Formula  Symmetry  Method  Result
MgRh4Y  F-43m, No. 216  PET-OMAD-S (machine-learned potential)  G_VRH 69.45 GPa; E_VRH 182.7 GPa; second-order elastic constant C11 235.3 GPa; second-order elastic constant C12 130.0 GPa; second-order elastic constant C44 83.58 GPa; ν_H 0.316
Au2CuIn3Ni3Pd3  P-1, No. 2  PBEsol  G_VRH 61.61 GPa; E_VRH 164.6 GPa; highest Γ-point phonon frequency of the simulation cell 222.3 cm-1; formation energy referenced to the Pmmm phases of PdNiAuIn and PdNiCuIn 7.880 meV per atom; ν_H 0.336; longitudinal wave speed c_L in a polycrystal 4.536 km s⁻¹